Calculated properties

formula & symmetry & system & method & remark & ⁹¹Zr Fermi contact term A$_{iso}$ [MHz] \\
\hline
HfZrO4 & Pc & C on O's site next to Sr on Hf's site, polar orthorhombic phase, Hf and Zr in alternate (001) planes, charge +1, spin 1/2, on the O site with 2 Hf and 2 Zr at a mean 2.19 Å, about C1 symmetry, nucleus: Zr with 6 O at 2.03 to 2.31 Å and 1 C at 2.28 Å, 2.28 Å from the atom with the most spin & DD-PBE0 on HSE06 geometries & this charge is never the stable one; the isotropic part is numerically unsure by about 3 MHz; the isotropic part lacks core polarization & -19.6 \\